{"compound": "Heusler ScCu2Ga", "space_group": "Fm-3m", "method": "r²SCAN", "plasma energy in r2SCAN [eV]": 5.10, "resistivity at 300 K of a square wire 8 nm wide in r2SCAN [μΩ cm]": 28.5, "phonon-limited resistivity at 77 K by Ziman's formula in r2SCAN [μΩ cm]": 3.24, "Drude lifetime of the electrons at 300 K in r2SCAN [fs]": 10.7, "rise of the phonon-limited resistivity with temperature at 300 K in r2SCAN [% per K]": 0.355, "ratio of the highest to the lowest resistivity by direction in r2SCAN": 1.00}
{"compound": "PrSn2", "space_group": "Cmmm", "method": "r²SCAN", "plasma energy in r2SCAN [eV]": 4.41, "resistivity at 300 K of a square wire 8 nm wide in r2SCAN [μΩ cm]": 44.2, "phonon-limited resistivity at 77 K by Ziman's formula [μΩ cm]": 6.43, "Drude lifetime of the electrons at 300 K in r2SCAN [fs]": 8.3, "rise of the phonon-limited resistivity with temperature at 300 K in r2SCAN [% per K]": 0.343, "ratio of the highest to the lowest resistivity by direction in r2SCAN": 1.86}
{"compound": "Th5Rh2", "space_group": "C2/c", "method": "r²SCAN", "plasma energy in r2SCAN [eV]": 2.77, "resistivity at 300 K of a square wire 8 nm wide in r2SCAN [μΩ cm]": 128.9, "phonon-limited resistivity at 77 K by Ziman's formula in r2SCAN [μΩ cm]": 30.05, "Drude lifetime of the electrons at 300 K in r2SCAN [fs]": 4.8, "rise of the phonon-limited resistivity with temperature at 300 K in r2SCAN [% per K]": 0.340, "ratio of the highest to the lowest resistivity by direction": 1.39}
{"compound": "Ho2Ir5B4", "space_group": "Fmmm", "method": "r²SCAN", "plasma energy in r2SCAN [eV]": 3.22, "resistivity at 300 K of a square wire 8 nm wide in r2SCAN [μΩ cm]": 48.5, "phonon-limited resistivity at 77 K by Ziman's formula [μΩ cm]": 7.81, "Drude lifetime of the electrons at 300 K in r2SCAN [fs]": 9.6, "rise of the phonon-limited resistivity with temperature at 300 K in r2SCAN [% per K]": 0.387, "ratio of the highest to the lowest resistivity by direction in r2SCAN": 2.13}
{"compound": "ZrNb3C4", "space_group": "R-3m", "method": "r²SCAN", "plasma energy in r2SCAN [eV]": 5.60, "resistivity at 300 K of a square wire 8 nm wide in r2SCAN [μΩ cm]": 49.1, "phonon-limited resistivity at 77 K by Ziman's formula in r2SCAN [μΩ cm]": 4.15, "Drude lifetime of the electrons at 300 K in r2SCAN [fs]": 4.5, "rise of the phonon-limited resistivity with temperature at 300 K in r2SCAN [% per K]": 0.414, "ratio of the highest to the lowest resistivity by direction in r2SCAN": 1.02}
{"compound": "BaCdIn", "space_group": "C2/m", "method": "r²SCAN", "plasma energy in r2SCAN [eV]": 3.15, "resistivity at 300 K of a square wire 8 nm wide in r2SCAN [μΩ cm]": 79.2, "phonon-limited resistivity at 77 K by Ziman's formula in r2SCAN [μΩ cm]": 15.04, "Drude lifetime of the electrons at 300 K [fs]": 7.35, "rise of the phonon-limited resistivity with temperature at 300 K in r2SCAN [% per K]": 0.340, "ratio of the highest to the lowest resistivity by direction in r2SCAN": 1.89}
{"compound": "Zr2NbC3", "space_group": "Pnma", "method": "r²SCAN", "plasma energy in r2SCAN [eV]": 4.56, "resistivity at 300 K of a square wire 8 nm wide in r2SCAN [μΩ cm]": 42.4, "phonon-limited resistivity at 77 K by Ziman's formula in r2SCAN [μΩ cm]": 3.19, "Drude lifetime of the electrons at 300 K in r2SCAN [fs]": 7.2, "rise of the phonon-limited resistivity with temperature at 300 K in r2SCAN [% per K]": 0.442, "ratio of the highest to the lowest resistivity by direction in r2SCAN": 1.14}
{"compound": "ScNiGa2", "space_group": "Cmcm", "method": "r²SCAN", "plasma energy in r2SCAN [eV]": 4.14, "resistivity at 300 K of a square wire 8 nm wide in r2SCAN [μΩ cm]": 24.9, "phonon-limited resistivity at 77 K by Ziman's formula in r2SCAN [μΩ cm]": 2.80, "Drude lifetime of the electrons at 300 K in r2SCAN [fs]": 14.6, "rise of the phonon-limited resistivity with temperature at 300 K in r2SCAN [% per K]": 0.367, "ratio of the highest to the lowest resistivity by direction": 1.76}
{"compound": "Nd4SbTe3", "space_group": "I4/mmm", "method": "r²SCAN", "plasma energy in r2SCAN [eV]": 4.42, "resistivity at 300 K of a square wire 8 nm wide in r2SCAN [μΩ cm]": 40.5, "phonon-limited resistivity at 77 K by Ziman's formula in r2SCAN [μΩ cm]": 7.31, "Drude lifetime of the electrons at 300 K in r2SCAN [fs]": 7.4, "rise of the phonon-limited resistivity with temperature at 300 K in r2SCAN [% per K]": 0.342, "ratio of the highest to the lowest resistivity by direction in r2SCAN": 2.01}
{"compound": "Zr6C5", "space_group": "C2/m", "method": "r²SCAN", "plasma energy in r2SCAN [eV]": 3.55, "resistivity at 300 K of a square wire 8 nm wide in r2SCAN [μΩ cm]": 34.0, "phonon-limited resistivity at 77 K by Ziman's formula in r2SCAN [μΩ cm]": 1.22, "Drude lifetime of the electrons at 300 K in r2SCAN [fs]": 18.9, "rise of the phonon-limited resistivity with temperature at 300 K in r2SCAN [% per K]": 0.493, "ratio of the highest to the lowest resistivity by direction in r2SCAN": 1.42}
{"compound": "ZrAuZn2", "space_group": "Cmcm", "method": "the bands' velocities (r2SCAN, with PBEsol's spin-orbit correction)", "plasma energy in r2SCAN [eV]": 4.42}
{"compound": "Hf3NbC4", "space_group": "R-3m", "method": "the bands' velocities (r2SCAN, with PBEsol's spin-orbit correction)", "plasma energy in r2SCAN [eV]": 4.30}
{"compound": "Y6RhS5", "space_group": "C2/m", "method": "r²SCAN", "plasma energy in r2SCAN [eV]": 2.37, "resistivity at 300 K of a square wire 8 nm wide in r2SCAN [μΩ cm]": 112.7, "phonon-limited resistivity at 77 K by Ziman's formula [μΩ cm]": 16.69, "Drude lifetime of the electrons at 300 K in r2SCAN [fs]": 8.5, "rise of the phonon-limited resistivity with temperature at 300 K in r2SCAN [% per K]": 0.361, "ratio of the highest to the lowest resistivity by direction in r2SCAN": 1.34}
{"compound": "Hf2CuSi4", "space_group": "Cmcm", "method": "r²SCAN", "plasma energy in r2SCAN [eV]": 3.57, "resistivity at 300 K of a square wire 8 nm wide in r2SCAN [μΩ cm]": 36.9, "phonon-limited resistivity at 77 K by Ziman's formula in r2SCAN [μΩ cm]": 2.57, "Drude lifetime of the electrons at 300 K in r2SCAN [fs]": 15.8, "rise of the phonon-limited resistivity with temperature at 300 K in r2SCAN [% per K]": 0.400, "ratio of the highest to the lowest resistivity by direction in r2SCAN": 3.94}
{"compound": "BaAg2Au4", "space_group": "I4/mmm", "method": "the bands' velocities (r2SCAN, with PBEsol's spin-orbit correction)", "plasma energy in r2SCAN [eV]": 4.49}
{"compound": "ScCuSi", "space_group": "P-62m", "method": "r²SCAN", "plasma energy in r2SCAN [eV]": 2.19, "resistivity at 300 K of a square wire 8 nm wide in r2SCAN [μΩ cm]": 37.1, "phonon-limited resistivity at 77 K by Ziman's formula in r2SCAN [μΩ cm]": 3.31, "Drude lifetime of the electrons at 300 K in r2SCAN [fs]": 35.1, "rise of the phonon-limited resistivity with temperature at 300 K in r2SCAN [% per K]": 0.394, "ratio of the highest to the lowest resistivity by direction in r2SCAN": 2.42}
{"compound": "TbPdSb2", "space_group": "P4/nmm", "method": "r²SCAN", "plasma energy in r2SCAN [eV]": 4.62, "resistivity at 300 K of a square wire 8 nm wide in r2SCAN [μΩ cm]": 49.8, "phonon-limited resistivity at 77 K by Ziman's formula in r2SCAN [μΩ cm]": 9.13, "Drude lifetime of the electrons at 300 K in r2SCAN [fs]": 5.3, "rise of the phonon-limited resistivity with temperature at 300 K in r2SCAN [% per K]": 0.343, "ratio of the highest to the lowest resistivity by direction": 3.14}
{"compound": "Zr8O3N2", "space_group": "C2/m", "method": "r²SCAN", "plasma energy in r2SCAN [eV]": 1.74, "resistivity at 300 K of a square wire 8 nm wide in r2SCAN [μΩ cm]": 117.0, "phonon-limited resistivity at 77 K by Ziman's formula in r2SCAN [μΩ cm]": 13.20, "Drude lifetime of the electrons at 300 K in r2SCAN [fs]": 14.0, "rise of the phonon-limited resistivity with temperature at 300 K [% per K]": 0.395, "ratio of the highest to the lowest resistivity by direction in r2SCAN": 1.85}
{"compound": "Zr10In3Bi3", "space_group": "P-62m", "method": "the bands' velocities (r2SCAN, with PBEsol's spin-orbit correction)", "plasma energy in r2SCAN [eV]": 2.24}
{"compound": "ordered W0.5Mo0.5", "space_group": "Cmmm", "method": "the bands' velocities (r2SCAN, with PBEsol's spin-orbit correction)", "plasma energy in r2SCAN [eV]": 7.58}
{"compound": "Sr2Pd4Tl3", "space_group": "Cmce", "method": "r²SCAN", "plasma energy in r2SCAN [eV]": 3.69, "resistivity at 300 K of a square wire 8 nm wide in r2SCAN [μΩ cm]": 55.5, "phonon-limited resistivity at 77 K by Ziman's formula in r2SCAN [μΩ cm]": 9.76, "Drude lifetime of the electrons at 300 K in r2SCAN [fs]": 8.3, "rise of the phonon-limited resistivity with temperature at 300 K in r2SCAN [% per K]": 0.340, "ratio of the highest to the lowest resistivity by direction": 1.29}
{"compound": "Ho2SCl2", "space_group": "R-3m", "method": "r²SCAN", "plasma energy in r2SCAN [eV]": 3.35, "resistivity at 300 K of a square wire 8 nm wide in r2SCAN [μΩ cm]": 73.5, "phonon-limited resistivity at 77 K by Ziman's formula in r2SCAN [μΩ cm]": 19.46, "Drude lifetime of the electrons at 300 K in r2SCAN [fs]": 4.8, "rise of the phonon-limited resistivity with temperature at 300 K in r2SCAN [% per K]": 0.346, "ratio of the highest to the lowest resistivity by direction": 913.73}
{"compound": "Th2NiIr", "space_group": "P2_1/m", "method": "r²SCAN", "plasma energy in r2SCAN [eV]": 5.08, "resistivity at 300 K of a square wire 8 nm wide in r2SCAN [μΩ cm]": 24.4, "phonon-limited resistivity at 77 K by Ziman's formula in r2SCAN [μΩ cm]": 3.43, "Drude lifetime of the electrons at 300 K in r2SCAN [fs]": 11.8, "rise of the phonon-limited resistivity with temperature at 300 K in r2SCAN [% per K]": 0.343, "ratio of the highest to the lowest resistivity by direction": 1.60}
{"compound": "PaCu2In", "space_group": "Fm-3m", "method": "r²SCAN", "plasma energy in r2SCAN [eV]": 4.23, "resistivity at 300 K of a square wire 8 nm wide in r2SCAN [μΩ cm]": 26.6, "phonon-limited resistivity at 77 K by Ziman's formula in r2SCAN [μΩ cm]": 3.42, "Drude lifetime of the electrons at 300 K in r2SCAN [fs]": 16.6, "rise of the phonon-limited resistivity with temperature at 300 K in r2SCAN [% per K]": 0.345, "ratio of the highest to the lowest resistivity by direction in r2SCAN": 1.00}
{"compound": "Ag3ZnIn", "space_group": "P-1", "method": "r²SCAN", "plasma energy in r2SCAN [eV]": 6.78, "resistivity at 300 K of a square wire 8 nm wide in r2SCAN [μΩ cm]": 22.2, "phonon-limited resistivity at 77 K by Ziman's formula in r2SCAN [μΩ cm]": 1.99, "Drude lifetime of the electrons at 300 K in r2SCAN [fs]": 11.7, "rise of the phonon-limited resistivity with temperature at 300 K [% per K]": 0.342, "ratio of the highest to the lowest resistivity by direction in r2SCAN": 1.66}
{"compound": "AcIr2Al5", "space_group": "Immm", "method": "the bands' velocities (r2SCAN, with PBEsol's spin-orbit correction)", "plasma energy in r2SCAN [eV]": 4.32}
{"compound": "Ti2ZnN", "space_group": "P63/mmc", "method": "r²SCAN", "plasma energy in r2SCAN [eV]": 3.65, "resistivity at 300 K of a square wire 8 nm wide in r2SCAN [μΩ cm]": 41.1, "phonon-limited resistivity at 77 K by Ziman's formula in r2SCAN [μΩ cm]": 5.41, "Drude lifetime of the electrons at 300 K in r2SCAN [fs]": 10.6, "rise of the phonon-limited resistivity with temperature at 300 K in r2SCAN [% per K]": 0.384, "ratio of the highest to the lowest resistivity by direction in r2SCAN": 2.20}
{"compound": "Ag6ZnSn", "space_group": "Amm2", "method": "r²SCAN", "plasma energy in r2SCAN [eV]": 7.26, "resistivity at 300 K of a square wire 8 nm wide in r2SCAN [μΩ cm]": 16.6, "phonon-limited resistivity at 77 K by Ziman's formula in r2SCAN [μΩ cm]": 1.88, "Drude lifetime of the electrons at 300 K in r2SCAN [fs]": 10.6, "rise of the phonon-limited resistivity with temperature at 300 K in r2SCAN [% per K]": 0.342, "ratio of the highest to the lowest resistivity by direction in r2SCAN": 1.32}
{"compound": "ordered Hf0.5Ti0.5C", "space_group": "R-3m", "method": "the bands' velocities (r2SCAN, with PBEsol's spin-orbit correction)", "plasma energy in r2SCAN [eV]": 3.62}
{"compound": "Pd7Se4", "space_group": "P2_12_12", "method": "r²SCAN", "plasma energy in r2SCAN [eV]": 2.31, "resistivity at 300 K of a square wire 8 nm wide in r2SCAN [μΩ cm]": 90.6, "phonon-limited resistivity at 77 K by Ziman's formula in r2SCAN [μΩ cm]": 17.71, "Drude lifetime of the electrons at 300 K in r2SCAN [fs]": 9.9, "rise of the phonon-limited resistivity with temperature at 300 K in r2SCAN [% per K]": 0.350, "ratio of the highest to the lowest resistivity by direction in r2SCAN": 1.61}
{"compound": "Li2CuGa", "space_group": "F-43m", "method": "r²SCAN", "plasma energy in r2SCAN [eV]": 7.98, "resistivity at 300 K of a square wire 8 nm wide in r2SCAN [μΩ cm]": 17.2, "phonon-limited resistivity at 77 K by Ziman's formula in r2SCAN [μΩ cm]": 1.02, "Drude lifetime of the electrons at 300 K in r2SCAN [fs]": 10.9, "rise of the phonon-limited resistivity with temperature at 300 K in r2SCAN [% per K]": 0.380, "ratio of the highest to the lowest resistivity by direction in r2SCAN": 1.00}
{"compound": "CaAg2Al3", "space_group": "P6/mmm", "method": "r²SCAN", "plasma energy in r2SCAN [eV]": 5.48, "resistivity at 300 K of a square wire 8 nm wide in r2SCAN [μΩ cm]": 21.4, "phonon-limited resistivity at 77 K by Ziman's formula [μΩ cm]": 1.53, "Drude lifetime of the electrons at 300 K in r2SCAN [fs]": 15.2, "rise of the phonon-limited resistivity with temperature at 300 K in r2SCAN [% per K]": 0.373, "ratio of the highest to the lowest resistivity by direction in r2SCAN": 1.47}